A mercury-for-sodium substitution (Hg_Na) (site 2 of 2) in Na₂CaSnBr₆ [No. 146] (1 in every 6 substituted) was studied in HLE16, where its total spin moment per cell equals 1.008 Bohr magnetons and its largest local magnetic moment (spin contribution) equals 0.477 Bohr magnetons.